DFT results

Compound & Method & Zero-point contribution to the reaction enthalpy [kJ/mol] \\
\hline
formation of Ru(C$_2$H$_5$)I(CO)$_3$ from Ru(CO)$_3$ and CH$_3$CH$_2$I by gas-phase oxidative addition & ωB97X-D3(BJ) & 4.5 \\